r2SCAN run on Zr2Ir3In2 (R3m), (11-20)-oriented surface finished: surface formation energy = 1.69 J m-2
r2SCAN+U run on GaNbI8 (C2/m), (001) surface finished: surface formation energy = 0.04 J m-2
r2SCAN+rVV10 run on AgInSnSe4 (I-4), (101)-oriented surface (remark: may be polar) finished: surface formation energy = 0.57 J m-2
r2SCAN run on BiZrO4 (P-1), (1-20)-oriented surface finished: surface formation energy = 0.89 J m-2
r2SCAN+rVV10 run on Ag2TeI4 (C2/m), (22-1)-oriented surface finished: surface formation energy = 0.15 J m-2
r2SCAN run on Ta3SiN2 (P63/mmc), (10-12) surface finished: surface formation energy = 1.26 J m-2
r2SCAN run on Ca2YNbO6 (P21/c), (11-3) surface finished: surface formation energy = 1.22 J m-2
r2SCAN run on Ti4CO (I4_1md), (310)-oriented surface finished: surface formation energy = 2.39 J m-2
r2SCAN run on Lu2Te3 (Fddd), (010) surface finished: surface formation energy = 0.40 J m-2
r2SCAN run on filled skutterudite CaOs4Sb12, (310)-oriented surface finished: surface formation energy = 0.96 J m-2
r2SCAN+rVV10 run on scheelite-type AgReO4, (101)-oriented surface finished: surface formation energy = 0.44 J m-2
PBEsol run on Cr2AlC MAX phase (P6_3/mmc), (10-10)-oriented surface, non-spin-polarized finished: surface formation energy = 2.31 J m-2
r2SCAN run on Th3N4 (R-3m), (01-15) surface finished: surface formation energy = 0.99 J m-2
r2SCAN run on Hf2ZrGaC (Cmcm), (010)-oriented surface finished: surface formation energy = 2.13 J m-2
r2SCAN+rVV10 run on ordered GeTe0.25Se0.75 (Pmn2_1), (100)-oriented surface finished: surface formation energy = 0.30 J m-2
r2SCAN run on Zr3Al2O (P4/mbm), (110)-oriented surface finished: surface formation energy = 1.48 J m-2
r2SCAN run on V6Mo5Fe (Immm), (112)-oriented surface finished: surface formation energy = 3.08 J m-2
r2SCAN+rVV10 run on PbGeTe2 (Pm), (001) surface finished: surface formation energy = 0.38 J m-2
r2SCAN+rVV10 run on ordered Hg0.25Zn0.75Se (Pmn2_1), (230)-oriented surface finished: surface formation energy = 0.43 J m-2
r2SCAN run on CaCu2O2 (P4_12_12), (100)-oriented surface finished: surface formation energy = 0.83 J m-2
r2SCAN run on Sr2TmTaO6 (Imm2), (110)-oriented surface (remark: perhaps lowered by a distortion) finished: surface formation energy = 1.50 J m-2
r2SCAN run on Nb3W (Fm-3m), (331)-oriented surface finished: surface formation energy = 2.68 J m-2
r2SCAN+rVV10 run on SrZrSi2O7 (P2_1/c), (011)-oriented surface finished: surface formation energy = 1.29 J m-2
r2SCAN+rVV10 run on Sc4SbTe3 (Cmmm), (201)-oriented surface finished: surface formation energy = 0.61 J m-2